Computed values

InGaPBi in Cc was studied in MACE-MPA-0 (machine-learned potential) (remark: without LO-TO splitting), where its highest-frequency Γ mode without LO–TO splitting equals 299 cm-1.

hexagonal Mo4SnPN2 in P-6m2 was studied in DFT-PBEsol (remark: without LO-TO splitting), where its highest-frequency Γ mode without LO–TO splitting equals 620 cm-1.

orthorhombic CoNiAgIr intermetallic in Pmm2 was studied in SevenNet-l3i5 (machine-learned potential) (remark: without LO-TO splitting), where its highest-frequency Γ mode without LO–TO splitting equals 264 cm-1.

orthorhombic MnFeInGa intermetallic in Pmmm (-1% isotropic strain within the (010) plane) was studied in DFT-HSE06 (remark: without LO-TO splitting), where its highest-frequency Γ mode without LO–TO splitting equals 214 cm-1.

Within DFT-r2SCAN, orthorhombic CaYIr2Ga intermetallic in Imm2 (+3% shear deformation between [001] and [100]) (remark: without LO-TO splitting) is found to have a highest-frequency Γ mode without LO–TO splitting of 232 cm-1.

trigonal La3Pb2Ga intermetallic in P-3m1 was studied in PET-MAD-S 1.6 (machine-learned potential) (remark: without LO-TO splitting), where its highest-frequency Γ mode without LO–TO splitting equals 98 cm-1.

Hf2VMo2 in R-3m (+1.2% uniaxial strain along [11-20]) was studied in PET-OMAD-S (machine-learned potential) (remark: without LO-TO splitting), where its highest-frequency Γ mode without LO–TO splitting equals 223 cm-1.

tetragonal GeS2 in I-42d (+1.2% isotropic strain within the (110) plane) was studied in rev-vdW-DF2 (remark: doubtful: it relaxed to a cell whose proportions differ from the given one's by over 8%; without LO-TO splitting), where its highest-frequency Γ mode without LO–TO splitting equals 377 cm-1.

A15 V3Ir (+1.2% isotropic strain within the (111) plane) was studied in DFT-HSE06 (remark: without LO-TO splitting), where its highest-frequency Γ mode without LO–TO splitting equals 321 cm-1.

Within DFT-r2SCAN, Fr5CuO2Te in P4/mmm (-3% biaxial strain in the (110) plane) (remark: without LO-TO splitting) is found to have a highest-frequency Γ mode without LO–TO splitting of 627 cm-1.

tetragonal Al3N2As in I-4m2 (same cell size and shape as Al3N2P) was studied in DFT-r2SCAN (remark: without LO-TO splitting), where its highest-frequency Γ mode without LO–TO splitting equals 658 cm-1.

hexagonal MgGa2 intermetallic in P6/mmm was studied in DFT-PBEsol (remark: without LO-TO splitting), where its highest-frequency Γ mode without LO–TO splitting equals 185 cm-1.